{"formula": "Ti impurity in a Σ5(001) twist boundary of FCC Cu", "case": "occupying Cu lattice sites, 3.13 solutes per nm²", "xc": "PBEsol", "remark": "the functionals differ on the solute's moment", "moment on the Ti solute atom [μ_B]": 0.00}